First-principles data

| crystal | symmetry | method | remark | formation energy [eV per atom] |
|---|---|---|---|---|
| triclinic As$_3$Ga$_3$InSb | P1 | r²SCAN+SOC | doubtful: it includes the strain energy of another functional's geometry | -0.36 |
| orthorhombic S$_2$SeTeW$_2$ | Imm2 | r2SCAN | - | -0.52 |